the gas-phase reaction Ca(mmp)2 → Ca(mmp) + mmp, mmp: 1-methoxy-2-methyl-2-propoxo; ωB97M(2)//PBE0-D3(BJ) (remark: not checked against measurements); BDE at 298 K: 457.1 kJ mol⁻¹
the gas-phase reaction WCl5 → WCl4 + Cl; CCSD(T)//PBE0-D3(BJ) (remark: spin-orbit coupling is treated only roughly); BDE at 298 K: 259.4 kJ mol⁻¹